Crystal; Symmetry; Functional; Volume per atom [A^3/atom]
Li2PtBr6; P-31m, no. 162; r²SCAN+rVV10; 26